Simulation summary

| Compound | Space group | Theory | Calculated band-gap energy [eV] |
|---|---|---|---|
| Hg₂ZnF₈ | #2 | HSE | 1.60 |